First-principles data

DFT (PBE) gives VFe3 [Fm-3m] a magnetic moment per atom of 1.23 μB per atom.
r2SCAN meta-GGA predicts that FeNiP [P-62m] has a magnetic moment per atom of 0.00 μB per atom.
r²SCAN+rVV10 gives BiMnO2Cl [Cm] a magnetic moment per atom of 0.00 μB per atom.
r2SCAN meta-GGA gives KCu3O2 [R-3m] a magnetic moment per atom of 0.00 μB per atom.